First-principles data

Calculations on Ba2 Eu1 O6 Re1 (110) (space group Fm-3m, cubic) (film 8.9 angstroms in thickness) with PBEsol (remark: not the ground state) yield a density of states within about 0.2 eV of the Fermi level of 0.560 states/eV per atom, a spin polarisation near the Fermi level of 42.17 % and a largest spin moment on one atom of 6.404 μB.

With LDA, we obtain for Hg1 Mg1 Se4 Zn2 (space group I-42m, tetragonal) (remark: doubtful: it includes the strain energy of another functional's geometry) a formation energy of -0.67 eV/atom.

With optPBE-vdW, we obtain for Mg1 Ni4 O8 (space group R-3m, rhombohedral) (remark: not the ground state) a computed gap between filled and empty levels of 0.000 eV.

Calculations on Sb substituting for Se in cubic Na3PSe4 (space group I-43m) (1 in 16) with r2SCAN+D3(BJ) yield a substitution energy of 2.38 eV.

Calculations on AgCu5 (space group Cmmm) with PBEsol yield a density of states within about 0.2 eV of the Fermi level of 0.295 states/eV per atom, a shear modulus (Hill average) of 50.30 GPa, a Young's modulus (Hill average) of 136.3 GPa, a Poisson's ratio (Hill average) of 0.355, a longitudinal speed of sound in a polycrystal of 4.825 km/s and a transverse speed of sound in a polycrystal of 2.287 km/s.

Calculations on the (101) surface of NiCu4Al5 (space group P4/mmm) (8.7 Å film) with LDA (remark: doubtful) yield a density of states within about 0.2 eV of the Fermi level of 0.282 states/eV per atom.

With HSE06, we obtain for Gd2 Nb1 O8 Ta1 (space group P2, monoclinic) a net magnetic moment of 1.17 μB/atom.

With HSE06, we obtain for a W-on-Ga substitution in D019 Mn3Ga (space group P6_3/mmc, hexagonal) (1 of 6 replaced) (remark: not the ground state; doubtful: it includes the strain energy of another functional's geometry) a substitution energy of 1.39 eV.

Calculations on Co4 Ge3 Nb4 Si1 (space group P-43m, cubic) with OFR2 yield a mean electron effective mass of 0.26 m_e.

With PBEsol, we obtain for a (100) film of Zr2PtSi2Ge (about 8 Å thick (on the ordered crystal's own axes), with Sn for the outermost Ge) a computed band gap of 0.00 eV.

Calculations on copper dibromide (space group C2/m, monoclinic) with LDA yield a density of states within about 0.2 eV of the Fermi level of 0.644 states/eV per atom and a mean Fermi velocity of 3.662 10⁵ m/s.

With HSE06, we obtain for a film, in (10-10) orientation, of Cu3 Ga2 Pd4 (film thickness ~7 Å, plane indexed on the ordered lattice, Mn replacing the outermost Cu atoms) a work function of 4.25 eV.

With HSE06, we obtain for a Br-on-N substitution (site 2 of 2) in α-trimagnesium dinitride (1 of 16 replaced) (remark: doubtful: the moment doesn't fit the electron count, so bands are partly filled on this k-mesh) a computed widest gap near the Fermi level of 1.731 eV, a computed gap between filled and empty levels of 0.000 eV, a net spin moment of the cell of 1.25 μB and a largest spin moment on one atom of 0.031 μB. As measured, undoped Mg3N2 (anti-bixbyite, Ia-3) has a band gap of 2.8 eV.

With r2SCAN, we obtain for Hf1 Te4 Ti1 (space group Imma, orthorhombic) a volume of 30.3 Å³/atom.

Calculations on a film, in (110) orientation, of Gd1 Pt1 Si1 (approximately 7 Å thick) with PBEsol yield a net magnetic moment of 2.37 μB/atom.

Calculations on Ag5 Ti1 (space group P4/mmm, tetragonal) with SevenNet-0 (machine-learned potential) yield an elastic constant C44 of 27.18 GPa, a Poisson's ratio (Hill average) of 0.417, a longitudinal speed of sound in a polycrystal of 3.599 km/s, a transverse speed of sound in a polycrystal of 1.357 km/s and an elastic Debye temperature of 175.5 K.

With PBEsol, we obtain for Ga1 In1 N5 Sc3 (010) (space group Imm2, orthorhombic) (film 6.8 angstroms in thickness) a surface energy of 1.08 J/m2.

Calculations on potassium sulfhydrate (100) (space group Cmcm, orthorhombic) (film 7.0 angstroms in thickness) with r2SCAN yield an ionization energy of 4.62 eV.

With OFR2, we obtain for a Bi-on-Sc substitution (12-fold site) in As1 Sc3 Te1 (space group P2_1/m, monoclinic) (1 of 18 replaced) (remark: doubtful: it includes the strain energy of another functional's geometry) a substitution energy of 0.58 eV.

With r2SCAN+SOC, we obtain for Ga substituting for Ge (next to 4 Cu and 4 V) in ZrVCu2Ge4 (space group P4mm) (1 in 16) a density of states within about 0.4 eV of the Fermi level of 0.322 states/eV per atom.

With r2SCAN, we obtain for the (10-10) surface of Ca3NiIn3Ge2 (space group P-62m) (12.6 Å film) a surface energy of 0.97 J/m2.

Calculations on Al1 Ga4 N3 P2 (100) (space group C2, monoclinic) (film 15.4 angstroms in thickness) with HISS yield an electron affinity of 4.56 eV.

With HSE12s, we obtain for an Au-on-Ni substitution (site 1 of 2) in Ni2 P3 Zr2 (space group P-1, triclinic) (1 of 8 replaced) a density of states within about 0.4 eV of the Fermi level of 0.295 states/eV per atom.

Calculations on a Se-on-S substitution (next to 5 Pb and 1 Sn) in Pb6 S7 Sn1 (space group R-3, rhombohedral) (Se doping level: 7.14%) with HSE06 (remark: doubtful: the cells may differ in a second way, such as a distortion that only some of them made, so their differences needn't come from the stated change) yield a lattice constant a of 11.15 Å, a lattice constant c of 10.40 Å and a change in volume per atom of 1.342 %.